formula	symmetry	functional	DOS within ~0.2 eV of E_F [states/eV per atom]
W2TiSiC4	P3m1	optB86b-vdW	0.481